- FeCu2Co2Pt4 (Cm): PET-OMat-S (machine-learned potential) atomic volume 13.5 A^3/atom
- LaPt3 (Pm-3m): HSE06 density of states within about 0.2 eV of the Fermi energy 0.353 states/eV per atom, average electron speed at the Fermi level 6.963 10⁵ m/s
- trigonal Nb2Ti3Cu4 (P-3m1): SevenNet-l3i5 (machine-learned potential) c44 25.00 GPa, Poisson's ratio νH in the Hill approximation 0.414, longitudinal wave velocity of the polycrystalline aggregate 5.108 km/s, polycrystalline transverse sound velocity 1.955 km/s, θD^el 267.4 K
- cubic Sc2Ni6B (Fm-3m), +2.4% uniaxial strain along [110]: PET-OMat-S (machine-learned potential) strain energy per atom 2.017 meV atom⁻¹, σ (uniaxial, tension positive) 2.139 GPa
- orthorhombic K3NaAg2SbBi (Imm2): MS-B86bl (remark: doubtful: it includes the strain energy of another functional's geometry) E − E(Pm order, 48% unlike pairs) 0.186 meV atom⁻¹
- hexagonal WS2 (P-6m2), at 1 GPa: r²SCAN+D3(BJ) calculated smallest direct gap 1.933 eV [measured: WS2 (P63/mmc) at ambient pressure: smallest direct gap = 1.98 eV (300 K, A exciton transition energy, exciton binding not added)]
- rhombohedral AuTaBr6 (R-3): PBEsol (remark: doubtful) mh* (harmonic average over directions) 0.526 mₑ
- tetragonal Mn2CoGe (P4/mmm): PBEsol c12 163.2 GPa, c13 158.8 GPa, c33 318.0 GPa, c44 130.9 GPa, largest on-site spin moment 2.204 Bohr magnetons, μ_orb of the most magnetic element 0.020 Bohr magnetons